DFT results

Q: What does ωB97M-V with measured sublimation enthalpies give for the reaction of MoOCl4(g) with 4 Al(CH3)3(g) to give Mo(s), 4 Al(CH3)2Cl(g), CO(g) and 3 CH4(g) (remark: this method missed its lab check)?
A: The Δ_rH(298 K) is -6.21 eV.

Task: estimate the ωB97M(2) with measured sublimation enthalpies and rev-vdW-DF2's formation energy of the solid result for the reaction 9 Cu(P(CH3)3)Cp(g) + 15/2 [AlH(CH3)2]2(g) → Cu9Al4(s) + 3 Al(CH3)2Cp(g) + 8 Al(CH3)3(g) + 6 CpH(g) + 9 P(CH3)3(g) + 9/2 H2(g) (remark: the same calculation in ωB97M-V missed its lab check).
Answer: Δ_rH(298 K) 3.70 eV